First-principles data

CsKAgGaF₆ (space group F4̄3m, #216) by r2SCAN (remark: doubtful: it includes the strain energy of another functional's geometry) -> ΔH_mix relative to Cs₂AgGaF₆ (Fm3̄m) and K₂AgGaF₆ (Fm3̄m) 8.047 meV atom⁻¹